{"formula": "antifluorite lithium telluride", "case": "(3 1 1) surface, 11.8 Å film", "xc": "GGA-PBEsol", "E_vac − E_VBM [eV]": 4.58}
{"formula": "orthorhombic copper diselenide", "xc": "GGA-PBEsol", "N(E) within ~0.4 eV of E_F [states/eV per atom]": 0.455}
{"formula": "2H-zinc selenide", "case": "(10-10) surface, 14.0 Å film", "xc": "HSE06@PBE", "calculated lowest direct band-gap energy E_dir [eV]": 2.602, "lab value": "bulk ZnSe (wurtzite, P63mc): band gap = 2.83 eV (300 K)"}
{"formula": "monoclinic Pb2HfSi3N8", "sg": "Pm, No. 6", "xc": "r2SCANh", "calculated electronic band gap [eV]": 1.39}
{"formula": "antifluorite lithium sulfide", "case": "(1 1 0) surface, 6.1 Å film", "xc": "GGA-PBEsol", "conduction band minimum below the vacuum level [eV]": 2.20}
{"formula": "L12 Au3Pt", "sg": "Pm-3m, No. 221", "xc": "GGA-PBEsol", "average volume per atom [Å³/atom]": 16.5}
{"formula": "trigonal MoSSe", "sg": "P-3m1, No. 164", "case": "neutral Se vacancy defect, 24-atom cell, from the pure elements", "xc": "DFT-LDA", "remark": "doubtful: it includes the strain energy of another functional's geometry", "energy of formation [eV]": 3.03}
{"formula": "Heusler SnMnNi2", "sg": "Fm-3m, No. 225", "case": "(1 1 0) surface, 8.4 Å film", "xc": "DFT-LDA", "remark": "doubtful: it includes the strain energy of another functional's geometry", "surface energy γ [J m-2]": 1.67}
{"formula": "rhombohedral Bi2Pt2YGd", "sg": "R3m, No. 160", "case": "substitutional Zr impurity at the Y site, 1 in 4", "xc": "MACE-MPA-0 (machine-learned potential)", "substitution energy [eV]": 0.80}
{"formula": "hexagonal hafnium nitride (HfN)", "sg": "P63/mmc, No. 194", "case": "(10-10) surface, 5.4 Å film", "xc": "GGA-PBEsol", "work function Φ [eV]": 3.91, "lab value": "HfN (Fm-3m): work function = 3.7 eV"}
{"formula": "rhombohedral ordered Mg0.2Zn0.8S0.2Se0.8", "sg": "R3m, No. 160", "xc": "BLYP", "remark": "doubtful: it includes the strain energy of another functional's geometry", "formation energy per atom [eV per atom]": -0.93}
{"formula": "monoclinic Si2CO6", "sg": "C2, No. 5", "case": "neutral Si antisite on the C site, 36-atom cell", "xc": "GGA-PBEsol", "calculated widest gap in the density of states around E_F [eV]": 6.092, "calculated gap between the highest occupied and lowest unoccupied levels [eV]": 6.092}
{"formula": "cubic HgSr", "sg": "Pm-3m, No. 221", "case": "substitutional In impurity at the Hg site, 1 in 16", "xc": "r2SCAN+D3(BJ)-ATM", "substitution energy [eV]": 0.09}
{"formula": "Li2TaNbO6", "sg": "R3", "xc": "GGA-PBEsol", "ΔH_mix relative to LiTaO3 (R3c) and LiNbO3 (R3c) [meV per atom]": 1.944}
{"formula": "rock-salt RbF", "sg": "Fm-3m", "case": "(001) surface, 17.2 Å film", "xc": "r²SCAN", "conduction band minimum below the vacuum level [eV]": 0.34}
{"formula": "tetragonal PdCoGeSi", "sg": "P4mm, No. 99", "case": "(1 1 0) surface, 9.3 Å film", "xc": "GGA-PBE", "mean nearest-neighbour distance [Å]": 2.373, "distance between the top and bottom atomic planes of the slab [Å]": 7.228, "min. internuclear distance [Å]": 2.246}